Simulation summary

Compound  Space group  Functional  B0 [GPa]  expt.
CdPbSe2  P4/mmm  LDA  65  -
cubic lead titanate  -  PET-MAD-S 1.6+D3(BJ) (machine-learned potential)  180  PbTiO3 (tetragonal perovskite, P4mm): bulk modulus = 82.4 GPa (298 K, Birch-Murnaghan fit with K0' fixed at 4, high-pressure X-ray diffraction)
Ga3PAsSb  Imm2  r2SCAN+D3(BJ)  71  -
Sc2AlN3  P-3m1  MACE-MPA-0 (machine-learned potential)  214  -